Calculated properties

According to PBE0-D3(BJ), the gas-phase reaction Al(Me-amd)(C2H5)2 → Al(Me-amd)(C2H5)(CH2) + CH3 (Me-amd: N,N'-dimethylacetamidinate) (remark: not checked against measurements) has a molar reaction enthalpy at 298 K of 343.5 kJ/mol and a ΔS at 298 K and 1 bar of 176 J/(mol K).
At the r2SCAN+rVV10//PBE0-D3(BJ) level, the gas-phase reaction Ta(CH3O)5 → TaO(CH3O)4 + CH3 (remark: not checked against measurements) shows a molar reaction enthalpy at 298 K of 329.6 kJ/mol.